tetragonal In2S4Te (I4/m), holes by r2SCAN + SOC => Seebeck coefficient at 600 K and a carrier concentration of 1e+18 cm⁻³ 791 μV/K, Seebeck coefficient at 600 K and a carrier concentration of 1e+19 cm⁻³ 592 μV/K, Seebeck coefficient at 600 K and a carrier concentration of 1e+20 cm⁻³ 394 μV/K, Seebeck coefficient at 600 K and a carrier concentration of 1e+21 cm⁻³ 195 μV/K
monoclinic BS3Tl (P2_1/c), holes by r2SCAN + SOC => Seebeck coefficient at 600 K and a carrier concentration of 1e+18 cm⁻³ 651 μV/K, Seebeck coefficient at 600 K and a carrier concentration of 1e+19 cm⁻³ 453 μV/K, Seebeck coefficient at 600 K and a carrier concentration of 1e+20 cm⁻³ 259 μV/K, Seebeck coefficient at 600 K and a carrier concentration of 1e+21 cm⁻³ 95 μV/K
Cu2InAlS4 (I-4), holes by HSE06 + SOC => Seebeck coefficient at 600 K and a carrier concentration of 1e+18 cm⁻³ 740 μV/K, Seebeck coefficient at 600 K and a carrier concentration of 1e+19 cm⁻³ 542 μV/K, Seebeck coefficient at 600 K and a carrier concentration of 1e+20 cm⁻³ 345 μV/K, Seebeck coefficient at 600 K and a carrier concentration of 1e+21 cm⁻³ 159 μV/K
hexagonal Bi2O9Si3 (P6_3/m), n-type conduction by r2SCAN + SOC => Seebeck coefficient at 600 K and a carrier concentration of 1e+18 cm⁻³ -651 μV/K, Seebeck coefficient at 600 K and a carrier concentration of 1e+19 cm⁻³ -453 μV/K, Seebeck coefficient at 600 K and a carrier concentration of 1e+20 cm⁻³ -260 μV/K, Seebeck coefficient at 600 K and a carrier concentration of 1e+21 cm⁻³ -96 μV/K